compound  symmetry  case  theory  remark  result  experiment
cubic Sc₄Pd₃PtSb₄  P-43m, no. 215  -  r²SCAN  -  transverse sound velocity vt of the polycrystalline aggregate 2.626 km/s; Debye temperature (elastic) 314.9 K  -
α-Ga₂O₃  -  -  DFT-LDA  doubtful: it includes the strain energy of another functional's geometry  heat of formation -2.19 eV per atom  Ga2O3 (C2/m): formation enthalpy = -1083.5 kJ/mol (298 K)
W₃Se₅S  -  2D slab  HSEsol  -  calculated VBM–CBM gap 2.23 eV  -
SnPtS2Se2  C2/m  sheet, 3 layers  HSE06@PBE  -  calculated VBM–CBM gap 1.02 eV  -
orthorhombic TiV₃O₈(010)  Immm, no. 71  d_slab = 9.7 Å  GGA-PBE  -  E_vac − EF 5.60 eV  -
Y2PCl3  P4/mmm  O substituting for P, 1 in 4  revPBE  -  density of electronic states g(E) within roughly 0.4 eV on either side of the Fermi level 0.143 states/eV per atom  -
triclinic Hf₄As₂O₄BrCl  P1, no. 1  -  MACE-MPA-0+D3(BJ) (machine-learned potential)  -  arithmetic mean of the Voigt and Reuss shear moduli 43.49 GPa; isotropic Young's modulus in the Voigt–Reuss–Hill (VRH) scheme 117.0 GPa; ω_max(Γ) of the simulation cell 506.0 1/cm; alloy formation enthalpy from the P21 parent compounds Hf₂AsO₂Cl and Hf₂AsO₂Br 1.521 meV atom⁻¹; ν_VRH 0.345; vL (polycrystal) 4.499 km/s  -
Ge2SSe  Pmc21  sheet, 2 layers  rev-vdW-DF2  -  cleavage energy 0.50 J m⁻²  -
FeSi-type CrSi(001)  -  d_slab = 6.8 Å  r²SCAN  doubtful  E_vac − EF 4.41 eV  CrSi (P213): work function = 3.47 eV (298 K)
rhombohedral Si₂CGe  R3m, no. 160  B_C, 1 out of 16  r²SCAN  -  substitution energy E_sub -1.48 eV  -
hexagonal Co₃Ru(0001)  P6₃/mmc, no. 194  d_slab = 8.0 Å  GGA-PBE  -  magnetization M 0.94 Bohr magnetons per atom  -
monoclinic V₂Mo₈Ge₃Si₃  C2, no. 5  neutral v_Mo (9-fold site), cell size N_atoms = 32  r2SCAN+rVV10  -  density of electronic states g(E) within roughly 0.4 eV on either side of the Fermi level 0.622 states/eV per atom  -
rhombohedral Ba₂PCl  R-3m, no. 166  Se_Cl, 1 out of 7  GGA-PBEsol  -  unit-cell edge length a 4.572 Å; c lattice constant 22.55 Å; mean dopant-site bond length (CN = 6) 3.283 Å; relative variation of the volume per atom 0.241 %  -
monoclinic W₂Mo₂Te₃SSe₄  Pm, no. 6  -  optB88-vdW  doubtful: it includes the strain energy of another functional's geometry  heat of formation -0.43 eV per atom  -
trigonal Ga₂PAs(11-20)  P3m1, no. 156  d_slab = 5.9 Å  GGA-PBEsol  -  conduction band minimum below the vacuum level 4.61 eV  -
orthorhombic TiTaAl₆  Cmmm, no. 65  -  GGA-PBEsol  -  unit-cell edge length a 5.402 Å; b 8.550 Å; c lattice constant 5.402 Å  -